First-principles data

Task: estimate the EAM (force field) result for Co2FeNi (space group #123).
Answer: polycrystalline shear modulus in the Voigt-Reuss-Hill approximation 57.16 GPa, Young's modulus E in the Hill approximation 153.4 GPa, c11 192.1 GPa, c12 145.0 GPa, c13 146.8 GPa and c33 190.2 GPa

Task: estimate the MACE-MPA-0 (machine-learned potential) result for Co3RuSi8 (space group #221).
Answer: polycrystalline shear modulus in the Voigt-Reuss-Hill approximation 33.57 GPa, Young's modulus E in the Hill approximation 94.68 GPa, highest zone-center phonon frequency of the computed cell 388.9 cm⁻¹ and E_mix (ref. CoSi2 and RuSi2, both Fm-3m) 5.968 meV/atom

Task: estimate the PET-MAD-S 1.6 (machine-learned potential) result for Cu4ScY3 (space group #229).
Answer: polycrystalline shear modulus in the Voigt-Reuss-Hill approximation 35.20 GPa, Young's modulus E in the Hill approximation 90.93 GPa, highest zone-center phonon frequency of the computed cell 185.3 cm⁻¹ and E_mix (ref. YCu and ScCu, both Pm-3m) 19.51 meV/atom

Task: estimate the Stillinger-Weber (force field) result for Cd6Se3Te2S (space group Cm).
Answer: polycrystalline shear modulus in the Voigt-Reuss-Hill approximation 27.29 GPa, Young's modulus E in the Hill approximation 69.28 GPa, highest zone-center phonon frequency of the computed cell 343.1 cm⁻¹ and E_mix (ref. Cd2SeTe and Cd2SeS, both R3m) 1.178 meV/atom

Task: estimate the MACE-MPA-0 (machine-learned potential) result for Na3Ba2SrP3 (space group Amm2).
Answer: polycrystalline shear modulus in the Voigt-Reuss-Hill approximation 23.20 GPa, Young's modulus E in the Hill approximation 57.65 GPa, highest zone-center phonon frequency of the computed cell 212.9 cm⁻¹, E_mix (ref. NaSrP and NaBaP, both P-62m) 2.172 meV/atom, VRH Poisson's ratio 0.242 and polycrystalline longitudinal elastic wave velocity vl 4.413 km/s

Task: estimate the MACE-MPA-0 (machine-learned potential) result for ordered Hf0.5Ti0.5MoO4 (space group #3).
Answer: polycrystalline shear modulus in the Voigt-Reuss-Hill approximation 33.02 GPa, Young's modulus E in the Hill approximation 92.20 GPa, highest zone-center phonon frequency of the computed cell 704.0 cm⁻¹, VRH Poisson's ratio 0.396, polycrystalline longitudinal elastic wave velocity vl 5.834 km/s and isotropic aggregate VS 2.420 km/s

Task: estimate the MACE-MPA-0 (machine-learned potential) result for ordered Mg0.5CdZn0.5SO (space group #38).
Answer: polycrystalline shear modulus in the Voigt-Reuss-Hill approximation 20.27 GPa, Young's modulus E in the Hill approximation 55.55 GPa, highest zone-center phonon frequency of the computed cell 523.4 cm⁻¹, E_mix (ref. MgCd2ZnO4 and MgCd2ZnS4, both Amm2) -25.53 meV/atom, VRH Poisson's ratio 0.370 and polycrystalline longitudinal elastic wave velocity vl 4.768 km/s

Task: estimate the MACE-MPA-0 (machine-learned potential) result for Fe4Ni (space group #12).
Answer: polycrystalline shear modulus in the Voigt-Reuss-Hill approximation 75.93 GPa and Young's modulus E in the Hill approximation 200.0 GPa